r2SCAN+D4 predicts that Nb₄Te₃Br₅ (space group P1, No. 1) has a shear modulus of elasticity of 15 GPa and a Young's modulus (Y) of 39 GPa.